Computed values

oxidation of Si(SiH3)(SnH3)(OH)-H (a cluster analogue of SiGeSn) at its Si-H bond by ethaneperoxoic acid in aqueous media, 3 further explicit waters, etchant at 1 mol/L, multistep oxidation; ωB97M-V/SMD//B3LYP-D4 (remark: this method missed its lab check); electronic energy of formation of the first intermediate (adduct) from the isolated reactants: 1.0 kJ/mol; ΔE(TS2, 2 H transfers) relative to separated reactants: 15.0 kJ/mol; ΔEel(separated reactants → adduct IM2): -21.5 kJ/mol; electronic energy of the third transition state relative to the separated reactants (H-O forms, Si-H breaks, O-O breaks and 3 H transfers): 48.2 kJ/mol
the aqueous cleavage of the Si-N bond of SiF3-NHSiH3 (a cluster model of silicon nitride) by H3PO4, 3 further explicit waters, etchant at 1 mol/L, associative path; ωB97M-V/SMD//B3LYP-D4 (remark: this method missed its lab check); electronic energy of formation of the first intermediate (adduct) from the isolated reactants: -51.6 kJ/mol
Si-Si bond cleavage in SiF3-SiH(SiH3)2 (a cluster model of silicon) by OH⁻ in aqueous solution, 3 further explicit waters, etchant at 1 mol/L, associative path; ωB97M-V/SMD//B3LYP-D4 (remark: this method missed its lab check); electronic energy of formation of the first intermediate (adduct) from the isolated reactants: -151.5 kJ/mol; electronic energy of the second transition state (Si–Si bond breaking) with respect to the isolated reactants: -97.1 kJ/mol; electronic energy of IM2 (bond cleaved, new group attached to the centre) with respect to the isolated reactants: -106.3 kJ/mol; electronic energy of TS3 (H transfer) relative to the separated reactants: -100.4 kJ/mol; INT3 ΔEel vs. isolated reactants (bond broken, new group bound to the centre): -94.8 kJ/mol; ΔE_elec(separated reactants → TS4, H transfer): -87.7 kJ/mol